DFT results

HgZn7S8 (P3m1) by r²SCAN -> cell length a 3.844 angstrom, unit-cell edge length c 25.35 angstrom, ρ 4.681 g/cm³, avg. NN distance rNN 2.341 angstrom